Simulation summary

crystal & symmetry & case & method & remark & result \\
\hline
trigonal Zn7HgSe7Te & P3m1 & uniaxial strain ε = -2% along [0001] & HSE & - & atomic volume 24.4 Å³/atom \\
triclinic C16H10ZnN4O2 & P-1 & uniaxial strain ε = +2.4% along [100] & HSE06+D3 & - & lattice parameter along the a axis 3.957 angstrom; lattice parameter b 8.299 angstrom; lattice parameter c 10.40 angstrom; mass density 1.781 g/cm^3; average distance from each atom to its closest neighbor 1.194 angstrom; shortest H nearest-neighbour distance 1.081 angstrom \\
orthorhombic Fe2Ru5Si & Pbam & - & MACE-MPA-0 (machine-learned potential) & not the ground state & VRH shear modulus G 112.6 GPa; Young's modulus (Voigt–Reuss–Hill average) 295.4 GPa; VRH Poisson's ratio 0.312; longitudinal wave velocity of the polycrystalline aggregate 6.359 km/s; shear sound speed (polycrystalline) 3.323 km/s; Θ_D (elastic) 469.1 K \\
tetragonal BeCdSiO4 & I-4 & - & TM & - & m_e* 0.40 m_0 \\